Calculated properties

When the ring-to-chain isomerization of adsorbed C6 on Mo(110) (chain-C6: a chain of bare carbon atoms, ring-C6: a ring of bare carbon atoms) is calculated with harmonic transition-state theory on rev-vdW-DF2 (remark: this method missed its lab check on barriers; the saddle has no imaginary mode on a rigid slab; the barrier may be too low, as DFT didn't follow the whole path), the log10 of the rate constant of the forward reaction in s⁻¹ at 200 °C is 5.8, the log10 of the rate constant of the forward reaction in s⁻¹ at 300 °C is 7.1, the log10 of the rate constant of the forward reaction in s⁻¹ at 400 °C is 8.1 and the lg(k_rev/s⁻¹) at 300 °C is -3.2. We ran harmonic transition-state theory on r²SCAN+rVV10//rev-vdW-DF2 on the reaction Ru(Me-amd)2(CO)2* → Ru(Me-amd)2(CO)* + CO* on Ru(0001) precovered with 12.6 Si per nm² (1.59 nm² cell, Me-amd: N,N'-dimethylacetamidinate) (remark: the same calculation in rev-vdW-DF2 missed its lab check on clean surfaces' barriers; the surface itself rearranges; an adsorbed state may be short-lived; the layer has a lower arrangement that the search missed; the layer rearranges into a lower form than its reference; the search may have missed a lower arrangement of the layer; DFT didn't follow the whole path; may be too fast, as any rise to the separated fragments isn't counted) and found that its log10 of the rate constant of the forward reaction in s⁻¹ at 200 °C is 7.8, its log10 of the rate constant of the forward reaction in s⁻¹ at 300 °C is 8.1 and its log10 of the rate constant of the forward reaction in s⁻¹ at 400 °C is 8.3.